First-principles data

crystal & space group & functional & remark & result \\
\hline
Sc4SiTeSe2 & P2/m & r2SCAN & - & plasma frequency 3.53 eV; rms Fermi velocity 4.93 ×10⁵ m/s; resistivity times mean free path 20.7 ×10⁻¹⁶ Ω m²; lowest plasma frequency 2.73 eV; highest plasma frequency 4.03 eV; resistivity times mean free path along best axis 16.5 ×10⁻¹⁶ Ω m² \\
La8CoGa3 & P6_3mc & r2SCAN & - & electrons per atom (filled shells, La 5d) 2.2; band centre from the Fermi level (filled shells, La 5d) -1.51 eV; electrons per atom (filled shells, La 4f) 0.2; band centre from the Fermi level (filled shells, La 4f) -1.12 eV; electrons per atom (filled shells, Co 3d) 7.8; band centre from the Fermi level (filled shells, Co 3d) -1.81 eV \\
K5WO6 & C2/m & r2SCAN & - & states at the Fermi level per eV per atom of its element (W 5d) 0.004; states at the Fermi level per eV per atom of its element (O 2p) 1.29 \\
CaPd3B & P2_1/m & r2SCAN & - & reflectance (450 nm) 50 %; reflectance (550 nm) 49 %; reflectance (633 nm) 52 %; reflectance (650 nm) 52 % \\
AlSiSe & R-3m & r2SCAN+rVV10 & - & field gradient Vzz (Al) -3.30 ×10²¹ V/m²; field gradient's asymmetry (Al) 0.00; quadrupole coupling size (Al) 11.7 MHz; highest NQR line (Al) 3.51 MHz; field gradient Vzz (Si) -0.98 ×10²¹ V/m²; field gradient's asymmetry (Si) 0.00 \\
Ba2PoF2 & I4/mmm & r2SCAN+rVV10 & - & volume 27.3 Å³ per atom \\
tetragonal ZrAl3 & - & r2SCAN & - & reflectance (450 nm) 54 %; reflectance (550 nm) 59 %; reflectance (633 nm) 59 %; reflectance (650 nm) 59 % \\
Nd2MoN4 & Fddd & HSE06 & 4f levels left out & calculated least direct gap 2.08 eV \\